When I6 K1 Pb2 Rb1 (#123) is calculated with PBE, the hole effective mass m_h* harmonically averaged over directions is 0.107 m₀.